Relaxed structures from a DFT study of Mg substituting for Ni at the Σ9 (221)[1-10] symmetric tilt grain boundary in CsCl-type NiAl

They can include metastable forms and reference structures, such as a clean host or a free molecule. Learned potentials proposed many of the starting structures, and made any amorphous part.

A periodic cell (Al84MgNi83), relaxed in r2SCAN with the first 21 atoms held:
168
Lattice="6.075 6.075 0 -6.075 6.075 0 0 0 27.7289" pbc="T T T"
Al -4.05 4.291 0.31
Al 0 4.291 0.31
Al 4.05 4.291 0.31
Ni 0 2.107 1.282
Ni -4.05 6.519 1.345
Ni 0 6.519 1.345
Ni 4.05 6.519 1.345
Ni -2.025 8.182 1.282
Ni 2.025 8.182 1.282
Ni -2.025 4.365 26.165
Ni 2.025 4.366 26.165
Ni 0 10.44 26.165
Ni -4.05 5.968 26.339
Ni 0 5.968 26.339
Ni 4.05 5.968 26.339
Al -2.025 2.268 27.45
Al 2.025 2.268 27.45
Al 0 8.343 27.45
Al 0 0.327 27.491
Al -2.025 6.402 27.491
Al 2.025 6.402 27.491
Al -2.025 5.576 2.273
Al 2.025 5.576 2.273
Al 0 11.65 2.274
Al -2.026 2.734 2.737
Al 2.025 2.734 2.737
Ni -4.053 4.2 2.73
Ni -0.002 4.201 2.729
Ni 4.049 4.2 2.73
Al -0.001 8.807 2.739
Ni -0.001 1.583 3.646
Ni -2.025 7.655 3.648
Ni 2.024 7.655 3.648
Al -4.051 6.256 3.991
Al -0.001 6.254 3.996
Al 4.05 6.256 3.991
Ni -2.029 4.802 4.518
Ni 2.026 4.802 4.518
Ni -0.002 10.875 4.519
Al -0.001 3.518 5.02
Al -2.025 9.586 5.023
Al 2.023 9.586 5.023
Ni -2.025 2.16 5.418
Ni 2.022 2.16 5.418
Ni -0.001 8.23 5.426
Al -0.001 0.798 5.933
Al -2.027 6.87 5.937
Al 2.025 6.87 5.937
Ni -4.056 5.536 6.385
Ni -0.001 5.537 6.398
Ni 4.054 5.536 6.386
Al -2.029 4.181 6.889
Al 2.025 4.181 6.889
Al -0.002 10.249 6.894
Ni -0.003 2.833 7.372
Ni -2.027 8.896 7.379
Ni 2.022 8.896 7.379
Al -4.053 7.565 7.811
Al -0.003 7.565 7.823
Al 4.048 7.565 7.811
Ni -0.002 0.128 8.327
Ni -2.028 6.207 8.342
Ni 2.024 6.207 8.342
Al -4.054 4.853 8.749
Al 4.048 4.853 8.749
Al -0.003 4.864 8.771
Ni -2.028 3.541 9.263
Ni 2.023 3.541 9.264
Ni -0.003 9.615 9.291
Al -0.003 2.119 9.733
Al -2.025 8.194 9.76
Al 2.018 8.193 9.761
Ni -4.054 6.828 10.113
Ni 4.048 6.828 10.112
Ni -0.003 6.859 10.14
Al -2.03 5.581 10.867
Al 2.022 5.582 10.867
Al -0.003 11.67 10.862
Ni -4.049 4.125 11.039
Ni 4.044 4.126 11.04
Ni -0.003 4.099 11.054
Al -2.037 2.781 11.582
Al 2.028 2.783 11.582
Al -0.004 8.92 11.653
Ni -0.004 1.771 12.241
Ni -2.007 7.808 12.312
Ni 1.997 7.808 12.313
Ni -0.005 6.125 12.412
Ni -4.036 6.214 12.44
Ni 4.026 6.215 12.44
Al -2.165 9.949 13.46
Al 2.156 9.949 13.459
Al -0.005 3.813 13.575
Al -2.005 5.776 13.627
Al 1.996 5.776 13.628
Al -0.005 12.023 13.588
Al -0.007 7.715 14.104
Al -4.019 7.901 14.158
Al 4.008 7.901 14.158
Ni -2.068 3.994 15.171
Ni 2.059 3.994 15.171
Ni -4.08 5.655 15.152
Ni 4.072 5.655 15.152
Ni -0.004 5.597 15.254
Mg -0.004 10.06 15.262
Al -2.037 6.58 16.149
Al 2.03 6.58 16.149
Al -0.004 0.574 16.16
Al -0.003 3.358 16.622
Ni -4.074 7.941 16.604
Ni 4.069 7.941 16.604
Ni -0.002 7.954 16.589
Al -2.119 9.369 16.841
Al 2.112 9.37 16.841
Ni -1.984 4.522 17.56
Ni 1.98 4.523 17.56
Ni -0.002 10.587 17.615
Al -4.051 5.891 17.879
Al -0.003 5.909 17.904
Al 4.045 5.891 17.879
Ni -0.003 1.254 18.427
Ni -2.032 7.318 18.418
Ni 2.025 7.319 18.418
Al -2.023 2.559 18.915
Al 2.018 2.559 18.915
Al -0.003 8.619 18.918
Ni -0.002 3.912 19.338
Ni -2.026 9.998 19.351
Ni 2.022 9.997 19.352
Al -2.025 5.274 19.852
Al 2.02 5.274 19.852
Al -0.002 11.362 19.875
Ni -4.05 6.615 20.293
Ni -0.002 6.615 20.309
Ni 4.046 6.615 20.293
Al -0.002 1.893 20.799
Al -2.028 7.968 20.796
Al 2.023 7.968 20.796
Ni -2.028 3.245 21.276
Ni 2.022 3.245 21.276
Ni -0.003 9.319 21.28
Al -4.052 4.587 21.733
Al -0.003 4.583 21.727
Al 4.046 4.587 21.733
Ni -2.026 5.945 22.248
Ni 2.019 5.945 22.249
Ni -0.003 12.024 22.264
Al -4.051 7.293 22.669
Al -0.002 7.293 22.675
Al 4.046 7.293 22.669
Ni -0.002 2.534 23.184
Ni -2.027 8.609 23.183
Ni 2.022 8.609 23.183
Al -2.027 3.949 23.654
Al 2.023 3.949 23.655
Al -0.002 10.024 23.657
Ni -4.051 5.305 24.037
Ni -0.002 5.3 24.037
Ni 4.046 5.305 24.037
Al -0.002 0.495 24.758
Al -2.025 6.569 24.754
Al 2.022 6.569 24.754
Ni -4.052 8.037 24.97
Ni -0.003 8.038 24.972
Ni 4.047 8.037 24.969
Al -0.001 3.267 25.521
Al -2.026 9.343 25.52
Al 2.024 9.343 25.52

A periodic cell (Al84MgNi83), relaxed in r2SCAN with the first 21 atoms held:
168
Lattice="6.075 6.075 0 -6.075 6.075 0 0 0 27.7289" pbc="T T T"
Al -4.05 4.291 0.31
Al 0 4.291 0.31
Al 4.05 4.291 0.31
Ni 0 2.107 1.282
Ni -4.05 6.519 1.345
Ni 0 6.519 1.345
Ni 4.05 6.519 1.345
Ni -2.025 8.182 1.282
Ni 2.025 8.182 1.282
Ni -2.025 4.365 26.165
Ni 2.025 4.366 26.165
Ni 0 10.44 26.165
Ni -4.05 5.968 26.339
Ni 0 5.968 26.339
Ni 4.05 5.968 26.339
Al -2.025 2.268 27.45
Al 2.025 2.268 27.45
Al 0 8.343 27.45
Al 0 0.327 27.491
Al -2.025 6.402 27.491
Al 2.025 6.402 27.491
Al -2.025 5.581 2.277
Al 2.025 5.581 2.277
Al 0 11.654 2.276
Al -2.025 2.736 2.737
Al 2.023 2.736 2.737
Ni -4.052 4.203 2.734
Ni -0.002 4.203 2.731
Ni 4.048 4.202 2.734
Al -0.001 8.81 2.736
Ni -0.001 1.583 3.651
Ni -2.028 7.664 3.65
Ni 2.026 7.663 3.65
Al -4.05 6.259 3.998
Al -0.001 6.258 3.996
Al 4.049 6.258 3.998
Ni -2.027 4.808 4.525
Ni 2.024 4.808 4.525
Ni -0.002 10.883 4.524
Al -0.001 3.519 5.022
Al -2.026 9.594 5.03
Al 2.025 9.594 5.03
Ni -2.025 2.165 5.422
Ni 2.023 2.166 5.422
Ni -0.001 8.243 5.41
Al -0.001 0.8 5.939
Al -2.027 6.878 5.935
Al 2.025 6.878 5.935
Ni -4.052 5.537 6.404
Ni -0.001 5.535 6.397
Ni 4.049 5.537 6.404
Al -2.029 4.182 6.9
Al 2.025 4.182 6.9
Al -0.002 10.257 6.9
Ni -0.003 2.832 7.372
Ni -2.029 8.906 7.39
Ni 2.023 8.906 7.391
Al -4.054 7.571 7.815
Al -0.003 7.575 7.794
Al 4.048 7.57 7.815
Ni -0.003 0.136 8.334
Ni -2.031 6.213 8.328
Ni 2.026 6.213 8.329
Al -4.063 4.86 8.785
Al -0.003 4.85 8.769
Al 4.056 4.861 8.785
Ni -2.035 3.533 9.289
Ni 2.028 3.533 9.289
Ni -0.003 9.603 9.284
Al -0.004 2.134 9.751
Al -2.03 8.194 9.775
Al 2.022 8.194 9.775
Ni -0.004 6.849 10.073
Ni -4.08 6.879 10.123
Ni 4.073 6.88 10.124
Al -2.122 5.565 10.792
Al 2.113 5.566 10.793
Al -0.004 11.666 10.864
Ni -4.07 4.096 11.101
Ni -0.004 4.123 11.074
Ni 4.062 4.095 11.099
Al -2.025 2.828 11.644
Al 2.015 2.826 11.643
Al -0.005 8.934 11.639
Ni -0.006 1.726 12.296
Ni -2.031 7.775 12.319
Ni 2.019 7.775 12.32
Ni -4.081 6.202 12.434
Mg -0.005 6.202 12.374
Ni 4.07 6.202 12.434
Al -2.005 9.884 13.602
Al 1.993 9.882 13.603
Al -0.005 11.844 13.632
Al -0.006 3.708 13.668
Al -2.174 5.754 13.694
Al 2.163 5.758 13.696
Al -4.054 7.859 14.181
Al 4.043 7.859 14.182
Al -0.006 7.974 14.272
Ni -0.006 5.671 15.119
Ni -2.027 3.97 15.171
Ni 2.016 3.971 15.17
Ni -0.006 10.105 15.204
Ni -4.068 5.64 15.251
Ni 4.058 5.64 15.252
Al -0.004 0.514 16.17
Al -2.015 6.558 16.176
Al 2.006 6.559 16.177
Al -0.004 3.352 16.648
Ni -4.046 7.955 16.619
Ni 4.04 7.955 16.619
Al -2.025 9.422 16.637
Al 2.018 9.422 16.637
Ni -0.003 7.945 16.653
Ni -2.031 4.49 17.555
Ni 2.026 4.49 17.555
Ni -0.002 10.582 17.561
Al -4.054 5.901 17.894
Al -0.004 5.886 17.903
Al 4.047 5.901 17.894
Ni -0.004 1.28 18.419
Ni -2.024 7.346 18.418
Ni 2.017 7.345 18.419
Al -2.032 2.557 18.923
Al 2.025 2.557 18.923
Al -0.003 8.642 18.933
Ni -0.002 3.91 19.327
Ni -2.028 9.995 19.325
Ni 2.024 9.995 19.325
Al -2.027 5.277 19.841
Al 2.021 5.277 19.842
Al -0.003 11.359 19.845
Ni -4.048 6.615 20.296
Ni -0.002 6.614 20.298
Ni 4.043 6.615 20.296
Al -0.003 1.892 20.797
Al -2.027 7.971 20.796
Al 2.021 7.971 20.796
Ni -2.027 3.246 21.281
Ni 2.021 3.246 21.281
Ni -0.003 9.327 21.285
Al -4.052 4.585 21.721
Al -0.003 4.584 21.721
Al 4.046 4.585 21.721
Ni -2.028 5.942 22.243
Ni 2.02 5.942 22.243
Ni -0.004 12.016 22.245
Al -4.052 7.291 22.669
Al -0.003 7.293 22.67
Al 4.046 7.291 22.669
Ni -0.003 2.532 23.181
Ni -2.028 8.609 23.182
Ni 2.023 8.61 23.182
Al -2.027 3.949 23.654
Al 2.022 3.949 23.654
Al -0.002 10.025 23.656
Ni -4.052 5.302 24.035
Ni -0.003 5.302 24.034
Ni 4.046 5.302 24.035
Al -0.002 0.494 24.752
Al -2.027 6.569 24.752
Al 2.023 6.569 24.752
Ni -4.053 8.037 24.969
Ni -0.003 8.037 24.97
Ni 4.047 8.037 24.969
Al -0.001 3.268 25.519
Al -2.026 9.342 25.52
Al 2.024 9.342 25.52

A periodic cell (Al84MgNi83), relaxed in r2SCAN with the first 21 atoms held:
168
Lattice="6.075 6.075 0 -6.075 6.075 0 0 0 27.7289" pbc="T T T"
Al -4.05 4.291 0.31
Al 0 4.291 0.31
Al 4.05 4.291 0.31
Ni 0 2.107 1.282
Ni -4.05 6.519 1.345
Ni 0 6.519 1.345
Ni 4.05 6.519 1.345
Ni -2.025 8.182 1.282
Ni 2.025 8.182 1.282
Ni -2.025 4.365 26.165
Ni 2.025 4.366 26.165
Ni 0 10.44 26.165
Ni -4.05 5.968 26.339
Ni 0 5.968 26.339
Ni 4.05 5.968 26.339
Al -2.025 2.268 27.45
Al 2.025 2.268 27.45
Al 0 8.343 27.45
Al 0 0.327 27.491
Al -2.025 6.402 27.491
Al 2.025 6.402 27.491
Al -2.025 5.569 2.272
Al 2.025 5.569 2.273
Al 0 11.644 2.272
Al -2.026 2.727 2.74
Al 2.024 2.726 2.741
Ni -4.052 4.195 2.729
Ni -0.002 4.195 2.731
Ni 4.048 4.195 2.731
Al -0.001 8.802 2.74
Ni -0.002 1.571 3.647
Ni -2.025 7.645 3.647
Ni 2.024 7.646 3.645
Al -4.051 6.246 3.993
Al 0 6.246 3.994
Al 4.049 6.246 3.994
Ni -2.025 4.791 4.519
Ni 2.023 4.789 4.519
Ni -0.004 10.866 4.519
Al 0 3.5 5.024
Al -2.027 9.575 5.024
Al 2.024 9.578 5.019
Ni -2.027 2.148 5.42
Ni 2.024 2.143 5.424
Ni -0.001 8.223 5.419
Al -0.002 0.782 5.936
Al -2.025 6.857 5.936
Al 2.024 6.857 5.932
Ni -4.051 5.522 6.39
Ni 0.001 5.519 6.393
Ni 4.047 5.519 6.392
Al -2.025 4.164 6.891
Al 2.023 4.158 6.891
Al -0.004 10.239 6.891
Ni -0.003 2.805 7.381
Ni -2.028 8.88 7.381
Ni 2.022 8.885 7.368
Al -4.053 7.544 7.822
Al -0.001 7.548 7.813
Al 4.046 7.548 7.813
Ni -0.008 0.113 8.338
Ni -2.022 6.189 8.338
Ni 2.023 6.183 8.325
Al -4.053 4.84 8.754
Al 0 4.832 8.767
Al 4.045 4.832 8.766
Ni -2.025 3.524 9.273
Ni 2.023 3.519 9.275
Ni -0.005 9.598 9.274
Al 2.022 8.177 9.735
Al -0.003 2.098 9.759
Al -2.029 8.173 9.759
Ni -4.053 6.813 10.136
Ni 0.004 6.816 10.116
Ni 4.039 6.816 10.117
Al -2.027 5.564 10.854
Al 2.021 5.551 10.852
Al -0.004 11.639 10.854
Ni -4.052 4.099 11.041
Ni -0.01 4.089 11.075
Ni 4.054 4.089 11.075
Al -2.021 2.759 11.594
Al 2.021 2.781 11.594
Al -0.012 8.834 11.595
Ni 2.021 7.748 12.232
Ni 0.01 1.701 12.303
Ni -2.045 7.776 12.303
Ni 0.014 6.176 12.43
Ni 4.028 6.175 12.43
Ni -4.054 6.147 12.489
Al 2.021 9.795 13.448
Al 0.014 3.803 13.565
Al -1.968 5.724 13.581
Al 2.021 5.753 13.619
Al -2.048 9.878 13.565
Al -0.065 11.799 13.58
Al -4.056 7.916 14.128
Al -0.004 7.853 14.147
Al 4.045 7.853 14.147
Ni -2.015 3.953 15.132
Ni -0.019 10.029 15.132
Ni 2.021 3.986 15.165
Ni 0.001 5.63 15.194
Ni 4.041 5.63 15.194
Mg -4.054 5.456 15.353
Al -0.109 0.615 16.155
Al 2.022 6.551 16.151
Al -1.923 6.689 16.156
Ni -4.052 7.901 16.572
Ni 0.025 7.969 16.605
Ni 4.021 7.969 16.605
Al -0.001 3.374 16.65
Al -2.029 9.449 16.65
Al 2.023 9.302 16.831
Ni 2.024 4.513 17.548
Ni -2.066 4.565 17.503
Ni 0.04 10.641 17.503
Al 0.001 5.913 17.895
Al 4.044 5.912 17.895
Al -4.052 5.967 18.028
Ni -0.015 1.304 18.417
Ni 2.022 7.324 18.422
Ni -2.015 7.379 18.417
Al -2.037 2.595 18.904
Al 2.023 2.575 18.91
Al 0.008 8.67 18.904
Ni -0.011 3.929 19.305
Ni -2.017 10.003 19.304
Ni 2.024 10.013 19.365
Al -2.021 5.3 19.838
Al 2.023 5.278 19.844
Al -0.008 11.375 19.838
Ni 0.004 6.634 20.287
Ni 4.043 6.634 20.287
Ni -4.051 6.648 20.355
Al -0.008 1.915 20.793
Al -2.021 7.99 20.794
Al 2.023 7.979 20.795
Ni -2.031 3.265 21.271
Ni 2.022 3.256 21.284
Ni 0.001 9.34 21.27
Al -4.052 4.599 21.735
Al -0.004 4.599 21.712
Al 4.049 4.598 21.712
Ni 2.022 5.949 22.243
Ni -2.027 5.96 22.247
Ni -0.005 12.035 22.247
Al -4.052 7.31 22.691
Al 0 7.306 22.662
Al 4.045 7.306 22.662
Ni -0.007 2.548 23.182
Ni -2.022 8.623 23.182
Ni 2.023 8.617 23.183
Al -2.027 3.959 23.652
Al 2.023 3.96 23.654
Al -0.001 10.034 23.652
Ni -4.052 5.309 24.04
Ni -0.006 5.317 24.026
Ni 4.051 5.316 24.026
Al -0.002 0.502 24.755
Al -2.026 6.577 24.755
Al 2.024 6.574 24.752
Ni -4.053 8.047 24.977
Ni -0.003 8.041 24.966
Ni 4.048 8.042 24.966
Al -0.002 3.278 25.516
Al 2.024 9.346 25.519
Al -2.025 9.354 25.516

A periodic cell (Al84MgNi83), relaxed in r2SCAN with the first 21 atoms held:
168
Lattice="6.075 6.075 0 -6.075 6.075 0 0 0 27.7289" pbc="T T T"
Al -4.05 4.291 0.31
Al 0 4.291 0.31
Al 4.05 4.291 0.31
Ni 0 2.107 1.282
Ni -4.05 6.519 1.345
Ni 0 6.519 1.345
Ni 4.05 6.519 1.345
Ni -2.025 8.182 1.282
Ni 2.025 8.182 1.282
Ni -2.025 4.365 26.165
Ni 2.025 4.366 26.165
Ni 0 10.44 26.165
Ni -4.05 5.968 26.339
Ni 0 5.968 26.339
Ni 4.05 5.968 26.339
Al -2.025 2.268 27.45
Al 2.025 2.268 27.45
Al 0 8.343 27.45
Al 0 0.327 27.491
Al -2.025 6.402 27.491
Al 2.025 6.402 27.491
Al -2.022 5.575 2.274
Al 2.025 5.574 2.275
Al -0.003 11.65 2.274
Al -2.025 2.731 2.738
Al 2.024 2.732 2.736
Ni -4.052 4.198 2.726
Ni -0.003 4.199 2.732
Ni 4.049 4.199 2.732
Al -0.001 8.806 2.739
Ni 2.024 7.652 3.647
Ni -0.003 1.579 3.652
Ni -2.023 7.655 3.652
Al -4.05 6.258 3.975
Al 0.001 6.251 4
Al 4.048 6.251 4
Ni -2.023 4.8 4.52
Ni 2.024 4.796 4.52
Ni -0.004 10.876 4.52
Al 0 3.512 5.024
Al -2.026 9.587 5.025
Al 2.024 9.585 5.019
Ni 2.024 2.147 5.427
Ni -2.027 2.161 5.419
Ni 0.001 8.235 5.42
Al -0.008 0.787 5.939
Al -2.018 6.862 5.939
Al 2.024 6.867 5.935
Ni -4.05 5.542 6.341
Ni 0.005 5.524 6.41
Ni 4.043 5.525 6.411
Al -2.021 4.173 6.903
Al 2.023 4.157 6.893
Al -0.008 10.249 6.904
Ni 0.005 2.806 7.371
Ni -2.035 8.881 7.372
Ni 2.022 8.906 7.37
Al -4.052 7.555 7.826
Al 0 7.572 7.81
Al 4.045 7.573 7.81
Ni 2.023 6.158 8.318
Ni -0.017 0.134 8.358
Ni -2.012 6.208 8.357
Al -4.053 4.884 8.665
Al -0.007 4.821 8.775
Al 4.051 4.821 8.776
Ni 2.023 3.533 9.298
Ni -2.061 3.564 9.346
Ni 0.032 9.639 9.347
Al 2.022 8.145 9.704
Al 0.001 2.131 9.758
Al -2.032 8.205 9.758
Ni -4.053 6.805 10.134
Ni 0.062 6.819 10.076
Ni 3.983 6.821 10.077
Al 2.022 5.573 10.913
Al -1.895 5.704 10.872
Al -0.137 11.779 10.872
Ni -0.015 4.104 11.11
Ni 4.061 4.104 11.11
Mg -4.054 4.209 11.243
Al -1.923 2.626 11.624
Al 2.021 2.801 11.627
Al -0.11 8.698 11.624
Ni 2.021 7.869 12.331
Ni 0.064 1.727 12.418
Ni -2.098 7.802 12.418
Ni -4.054 6.249 12.495
Ni 0.005 6.223 12.468
Ni 4.037 6.222 12.469
Al 0.022 3.842 13.611
Al -2.046 5.7 13.62
Al -2.056 9.917 13.611
Al 0.013 11.774 13.62
Al 2.021 5.802 13.654
Al 2.02 9.752 13.878
Al -4.054 7.91 14.215
Al -0.093 7.877 14.201
Al 4.134 7.877 14.2
Ni -2.008 3.988 15.214
Ni 2.021 4.022 15.195
Ni -4.054 5.66 15.239
Ni -0.006 5.66 15.225
Ni 4.048 5.66 15.225
Ni -0.025 10.063 15.215
Al -0.001 0.507 16.157
Al -2.03 6.582 16.157
Al 2.022 6.583 16.173
Al 0.005 3.356 16.649
Ni -4.052 7.967 16.633
Ni -0.006 7.96 16.628
Ni 4.053 7.961 16.628
Al -2.036 9.431 16.65
Al 2.022 9.432 16.718
Ni -2.019 4.516 17.572
Ni 2.023 4.503 17.567
Ni -0.009 10.591 17.572
Al -4.053 5.911 17.896
Al -0.001 5.906 17.893
Al 4.045 5.906 17.892
Ni -0.003 1.273 18.421
Ni -2.028 7.347 18.421
Ni 2.022 7.356 18.42
Al -2.026 2.57 18.926
Al 2.022 2.565 18.93
Al -0.004 8.644 18.926
Ni 0 3.925 19.331
Ni -2.028 10 19.331
Ni 2.023 10.005 19.333
Al 2.023 5.288 19.847
Al -2.026 5.288 19.851
Al -0.004 11.363 19.851
Ni -4.052 6.621 20.3
Ni -0.001 6.624 20.295
Ni 4.048 6.625 20.295
Al -0.002 1.902 20.798
Al -2.028 7.977 20.798
Al 2.022 7.978 20.798
Ni -2.027 3.254 21.282
Ni 2.022 3.255 21.282
Ni -0.004 9.329 21.282
Al -4.053 4.59 21.726
Al -0.002 4.592 21.724
Al 4.046 4.592 21.724
Ni -2.029 5.949 22.247
Ni 2.021 5.949 22.245
Ni -0.004 12.024 22.247
Al -4.053 7.297 22.672
Al -0.003 7.297 22.67
Al 4.047 7.297 22.67
Ni -0.003 2.538 23.182
Ni -2.028 8.613 23.182
Ni 2.022 8.612 23.183
Al -2.027 3.953 23.655
Al 2.023 3.954 23.655
Al -0.002 10.028 23.655
Ni -4.053 5.306 24.036
Ni -0.003 5.307 24.036
Ni 4.047 5.307 24.035
Al -0.002 0.497 24.753
Al -2.027 6.572 24.753
Al 2.023 6.572 24.753
Ni -4.053 8.04 24.97
Ni -0.003 8.039 24.97
Ni 4.047 8.039 24.97
Al -0.001 3.27 25.519
Al -2.026 9.345 25.519
Al 2.024 9.344 25.52

A periodic cell (Al84MgNi83), relaxed in r2SCAN with the first 21 atoms held:
168
Lattice="6.075 6.075 0 -6.075 6.075 0 0 0 27.7289" pbc="T T T"
Al -4.05 4.291 0.31
Al 0 4.291 0.31
Al 4.05 4.291 0.31
Ni 0 2.107 1.282
Ni -4.05 6.519 1.345
Ni 0 6.519 1.345
Ni 4.05 6.519 1.345
Ni -2.025 8.182 1.282
Ni 2.025 8.182 1.282
Ni -2.025 4.365 26.165
Ni 2.025 4.366 26.165
Ni 0 10.44 26.165
Ni -4.05 5.968 26.339
Ni 0 5.968 26.339
Ni 4.05 5.968 26.339
Al -2.025 2.268 27.45
Al 2.025 2.268 27.45
Al 0 8.343 27.45
Al 0 0.327 27.491
Al -2.025 6.402 27.491
Al 2.025 6.402 27.491
Al -2.024 5.593 2.282
Al 2.025 5.585 2.28
Al -0.001 11.668 2.283
Al -2.026 2.742 2.737
Al 2.025 2.739 2.741
Ni -4.052 4.213 2.726
Ni -0.003 4.207 2.738
Ni 4.049 4.207 2.738
Al -0.001 8.817 2.738
Ni -0.005 1.599 3.663
Ni -2.021 7.674 3.663
Ni 2.024 7.668 3.651
Al -4.05 6.269 4.001
Al 0.001 6.268 4.004
Al 4.048 6.268 4.004
Ni -2.02 4.827 4.531
Ni 2.023 4.816 4.53
Ni -0.007 10.902 4.532
Al 0.001 3.533 5.041
Al -2.027 9.608 5.041
Al 2.024 9.616 5.006
Ni -2.027 2.181 5.428
Ni 2.024 2.171 5.429
Ni 0 8.257 5.428
Al 2.024 6.889 5.937
Al -0.003 0.816 5.956
Al -2.024 6.892 5.956
Ni -4.051 5.548 6.404
Ni 0.004 5.557 6.417
Ni 4.045 5.557 6.417
Al -2.019 4.203 6.91
Al 2.023 4.192 6.908
Al -0.009 10.278 6.911
Ni 2.023 8.939 7.32
Ni 0.001 2.847 7.402
Ni -2.03 8.922 7.402
Al -4.052 7.574 7.825
Al -0.007 7.593 7.836
Al 4.053 7.593 7.837
Ni 2.023 6.232 8.32
Ni -0.009 0.149 8.37
Ni -2.021 6.224 8.37
Al -4.053 4.875 8.791
Al 0.004 4.891 8.799
Al 4.04 4.892 8.799
Ni 2.022 3.523 9.289
Ni -2.016 3.584 9.306
Ni -0.014 9.659 9.307
Al 2.022 8.267 9.634
Al -0.006 2.146 9.775
Al -2.026 8.22 9.775
Ni -4.053 6.869 10.138
Ni 0.035 6.916 10.191
Ni 4.01 6.916 10.193
Al 2.022 5.507 10.765
Al -2.019 5.624 10.875
Al -0.014 11.699 10.875
Ni -4.054 4.066 11.131
Ni 0.044 4.138 11.108
Ni 3.999 4.138 11.108
Al 2.02 2.774 11.649
Al -1.926 2.945 11.651
Al -0.108 9.019 11.652
Ni -0.018 1.708 12.321
Mg 2.02 7.689 12.273
Ni -2.018 7.783 12.322
Ni -4.056 6.204 12.453
Ni 0.016 6.181 12.514
Ni 4.023 6.179 12.514
Al -0.014 3.781 13.62
Al 2.019 5.506 13.617
Al -2.041 5.761 13.647
Al -2.022 9.856 13.62
Al 2.019 10.007 13.627
Al 0.006 11.836 13.647
Al -4.055 7.844 14.196
Al -0.178 7.853 14.228
Al 4.217 7.853 14.227
Ni 2.019 3.912 15.214
Ni -2.038 3.963 15.157
Ni -0.008 5.618 15.212
Ni 4.048 5.618 15.213
Ni 0.003 10.037 15.157
Ni -4.055 5.647 15.27
Al 2.021 6.558 16.121
Al -0.008 0.484 16.178
Al -2.025 6.559 16.178
Al -0.012 3.324 16.642
Ni -4.053 7.928 16.64
Ni 0.003 7.934 16.627
Ni 4.04 7.934 16.627
Al -2.021 9.399 16.642
Al 2.021 9.403 16.626
Ni -2.032 4.477 17.54
Ni 2.022 4.48 17.546
Ni 0.001 10.552 17.539
Al -4.054 5.879 17.899
Al 0.001 5.878 17.883
Al 4.042 5.879 17.884
Ni -0.005 1.257 18.425
Ni -2.027 7.332 18.425
Ni 2.021 7.331 18.395
Al -2.03 2.548 18.92
Al 2.022 2.549 18.926
Al -0.002 8.623 18.92
Ni -0.005 3.905 19.32
Ni -2.026 9.98 19.32
Ni 2.022 9.978 19.326
Al -2.028 5.265 19.834
Al 2.022 5.268 19.833
Al -0.003 11.34 19.834
Ni -4.053 6.604 20.297
Ni -0.004 6.603 20.287
Ni 4.049 6.604 20.287
Al -0.004 1.886 20.796
Al -2.027 7.961 20.796
Al 2.022 7.957 20.786
Ni -2.03 3.239 21.277
Ni 2.022 3.241 21.279
Ni -0.001 9.314 21.277
Al -4.053 4.575 21.719
Al -0.004 4.577 21.717
Al 4.048 4.577 21.717
Ni -2.031 5.934 22.239
Ni 2.021 5.934 22.235
Ni -0.002 12.009 22.239
Al -4.053 7.286 22.669
Al -0.003 7.284 22.665
Al 4.047 7.284 22.665
Ni -0.003 2.528 23.18
Ni -2.027 8.603 23.18
Ni 2.022 8.601 23.176
Al -2.028 3.943 23.651
Al 2.023 3.945 23.652
Al -0.002 10.018 23.651
Ni -4.053 5.296 24.034
Ni -0.004 5.297 24.032
Ni 4.048 5.298 24.032
Al -0.002 0.49 24.75
Al -2.027 6.565 24.75
Al 2.023 6.564 24.748
Ni -4.053 8.035 24.968
Ni -0.003 8.034 24.967
Ni 4.047 8.034 24.967
Al -0.001 3.265 25.518
Al -2.026 9.34 25.518
Al 2.024 9.338 25.518
